When amorphous Si25Te75 is calculated with r²SCAN with HSE06's shift (remark: a learned potential made the glass; this method failed a lab check: Tauc gap, between like materials), the calculated Tauc bandgap Eg is 0.962 eV.
We ran r²SCAN with HSE06's shift on a-Ge13Sb35Se16S36 (remark: a learned potential made the glass) and found that its refractive index at 1550 nm is 3.162.
When amorphous 34.2La2O3·36.2TiO2·29.5ZrO2 is calculated with DFT (r2SCAN) (remark: a learned potential made the glass), the static dielectric constant ε0 is 26.1.
We ran DFT (r2SCAN) on amorphous La89Ti11 oxide (remark: a learned potential made the glass) and found that its static dielectric constant ε0 is 25.5.
When amorphous 22.2Nb2O5·4.4Al2O3·73.4TeO2 is calculated with r²SCAN with HSE06's shift (remark: a learned potential made the glass), the calculated Tauc bandgap Eg is 3.63 eV and the refractive index at 633 nm is 2.144.
When amorphous As23Sb19S58 is calculated with r²SCAN+rVV10 (remark: a learned potential made the glass), the mass density (ρ) is 3.614 g/cm³, the Young's modulus E is 16.5 GPa, the mean coordination number ⟨r⟩ is 2.46, the avg. bond length is 2.393 Å and the ΔEf is -0.129 eV per atom.
We ran DFT (r2SCAN) on amorphous 78.8SiO2·21.2Ta2O5 (remark: a learned potential made the glass) and found that its formation energy E_f is -2.921 eV per atom.
We ran r²SCAN with HSE06's shift on a-Si0.91Mg0.09O1.228N0.454 (remark: a learned potential made the glass) and found that its calculated Tauc bandgap Eg is 5.35 eV and its refractive index at 633 nm is 1.655.
We ran r²SCAN+rVV10 on amorphous 58Ta2O5·42Y2O3 (remark: a learned potential made the glass) and found that its mass density (ρ) is 7.015 g/cm³, its Young's modulus E is 99.0 GPa, its average coordination number of the cations is 6.26, its avg. bond length is 2.135 Å and its ΔEf is -3.39 eV per atom.
When amorphous 26.6Ta2O5·73.4TeO2 is calculated with r²SCAN+rVV10 (remark: a learned potential made the glass), the mass density (ρ) is 6.259 g/cm³, the Young's modulus E is 59.8 GPa, the average coordination number of the cations is 4.65, the avg. bond length is 1.956 Å and the ΔEf is -1.97 eV per atom.
When a-(ZrO2)0.83(HfO2)0.12(SiO2)0.05 is calculated with DFT (r2SCAN) (remark: a learned potential made the glass), the static dielectric constant ε0 is 23.8.
We ran r²SCAN with HSE06's shift on a-Hf0.68Al0.26Zr0.06O1.16N0.474 (remark: a learned potential made the glass) and found that its calculated Tauc bandgap Eg is 3.92 eV and its refractive index at 633 nm is 2.222.
We ran r²SCAN+rVV10 on a-Si0.8Ca0.2O0.919N0.587 (remark: a learned potential made the glass) and found that its mass density (ρ) is 2.782 g/cm³, its Young's modulus E is 113 GPa, its average coordination number of the cations is 4.40, its avg. bond length is 1.891 Å and its ΔEf is -2.26 eV per atom.
We ran DFT (r2SCAN) on amorphous 49.7SiO2·29.1ZrO2·10.9Al2O3·10.3La2O3 (remark: a learned potential made the glass) and found that its static dielectric constant ε0 is 11.4.
When a-In6Ge23As20S51 is calculated with DFT (r2SCAN) (remark: a learned potential made the glass), the static dielectric constant ε0 is 11.0.
We ran r²SCAN with HSE06's shift on a-Ge32Si16Te52 (remark: a learned potential made the glass) and found that its refractive index at 1550 nm is 4.160.
When amorphous 55.6SnO2·33.3GeO2·11.1Ga2O3 is calculated with DFT (r2SCAN) (remark: a learned potential made the glass), the static dielectric constant ε0 is 12.7.
When amorphous 78.8TiO2·21.2Ta2O5 is calculated with DFT (r2SCAN) (remark: a learned potential made the glass), the static dielectric constant ε0 is 24.4.
We ran DFT (r2SCAN) on amorphous 68GeO2·32TiO2 (remark: a learned potential made the glass) and found that its static dielectric constant ε0 is 9.07.
We ran DFT (r2SCAN) on a-Ge28Si35Sb7Te30 (remark: a learned potential made the glass) and found that its static dielectric constant ε0 is 19.1.
When amorphous 60.2SiO2·20.5La2O3·19.3MgO is calculated with r²SCAN+rVV10 (remark: a learned potential made the glass), the mass density (ρ) is 4.137 g/cm³, the Young's modulus E is 76.9 GPa, the average coordination number of the cations is 5.22, the avg. bond length is 2.108 Å and the ΔEf is -3.29 eV per atom.
We ran r²SCAN with HSE06's shift on amorphous 33.7SnO2·16.3In2O3·30.2ZnO·19.8ZrO2 (remark: a learned potential made the glass) and found that its refractive index at 633 nm is 2.081.
We ran r²SCAN+rVV10 on amorphous 91.3HfO2·4.9Al2O3·3.8Ta2O5 (remark: a learned potential made the glass) and found that its mass density (ρ) is 8.959 g/cm³, its Young's modulus E is 151 GPa, its average coordination number of the cations is 6.25, its avg. bond length is 2.078 Å and its ΔEf is -3.63 eV per atom.
When a-Si0.41Hf0.4Zr0.19O0.878N0.748 is calculated with DFT (r2SCAN) (remark: a learned potential made the glass), the static dielectric constant ε0 is 17.3.
We ran DFT (r2SCAN) on a-Ge42Te38Se20 (remark: a learned potential made the glass) and found that its static dielectric constant ε0 is 21.8.
We ran r²SCAN with HSE06's shift on amorphous Zr86Al8La6 oxide (remark: a learned potential made the glass) and found that its calculated Tauc bandgap Eg is 5.11 eV and its refractive index at 633 nm is 2.157.
When a-B39N26H35 (at.%, density 1.960 g/cm³) is calculated with r²SCAN+rVV10 (remark: a learned potential made the glass), the Young's modulus E is 148 GPa, the mean coordination number ⟨r⟩ is 3.88, the avg. bond length is 1.569 Å, the ΔEf is -0.515 eV per atom and the pressure (−Tr(σ)/3) is 6.1 GPa.
When amorphous 33.3Al2O3·66.7BaO is calculated with r²SCAN with HSE06's shift (remark: a learned potential made the glass), the calculated Tauc bandgap Eg is 4.81 eV and the refractive index at 633 nm is 1.763.
When amorphous Si52Y28B20 oxynitride with 48% N is calculated with r²SCAN with HSE06's shift (remark: a learned potential made the glass), the calculated Tauc bandgap Eg is 4.59 eV and the refractive index at 633 nm is 1.886.
When amorphous 85.2In2O3·14.8HfO2 is calculated with r²SCAN+rVV10 (remark: a learned potential made the glass), the mass density (ρ) is 7.158 g/cm³, the Young's modulus E is 114 GPa, the average coordination number of the cations is 5.64, the avg. bond length is 2.155 Å and the ΔEf is -1.97 eV per atom.
We ran r²SCAN+rVV10 on amorphous 49.7SnO2·29.1SiO2·10.9In2O3·10.3Ga2O3 (remark: a learned potential made the glass) and found that its mass density (ρ) is 5.407 g/cm³, its Young's modulus E is 104 GPa, its average coordination number of the cations is 5.11, its avg. bond length is 1.966 Å and its ΔEf is -2.07 eV per atom.
We ran DFT (r2SCAN) on a-Si0.66B0.34O0.579N0.834 (remark: a learned potential made the glass) and found that its static dielectric constant ε0 is 6.28.